Computed values

formula  symmetry  theory  remark  bulk modulus B [GPa]
Fe5Sb4 (iron antimonide)  No. 87  SevenNet-l3i5 (machine-learned potential)  doubtful: it relaxed to a cell whose proportions differ from the given one's by over 8%  63
Co2Si3Ge  No. 224  SOGGA11  -  134
Zn3Mg2S2Te3  No. 160  SevenNet-l3i5 (machine-learned potential)  -  46
Mn-Re-Al compound Mn3ReAl2  No. 38  DFT (PBEsol)  doubtful: it relaxed to a cell whose proportions differ from the given one's by over 8%  235
clinopyroxene FeCaGe2O6  -  MACE-MPA-0 (machine-learned potential)  -  94
La-Ir-In compound LaIr2In2  No. 139  PET-MAD-S 1.6 (machine-learned potential)  -  112
SnGe3S2Se2  No. 160  PET-OMat-S (machine-learned potential)  -  34
Pd-Cu-Au compound Pd7CuAu  No. 8  DFT (PBEsol)  -  197
Ba-Pd-Ga-Al compound Ba2Pd6GaAl  No. 148  PET-OMat-S (machine-learned potential)  -  55
SrCl4 (strontium chloride)  No. 2  DFT (PBEsol)  -  10
BaLu2O4 (barium lutetium oxide)  No. 227  SevenNet-0 (machine-learned potential)  -  111
Co-Ni-Cu compound CoNiCu2  No. 187  EAM (force field)  -  132
Sc-Ir compound Sc4Ir3  No. 166  PET-OMat-S (machine-learned potential)  -  127
Zr-Co-Ru-Sn compound Zr6CoRu3Sn6  No. 174  PET-OMat-S (machine-learned potential)  -  116
Sc3HfO (scandium hafnium oxide)  No. 8  MACE-MPA-0 (machine-learned potential)  -  96
Ru-Ni-Pd compound RuNi4Pd  No. 123  DFT (PBEsol)  -  239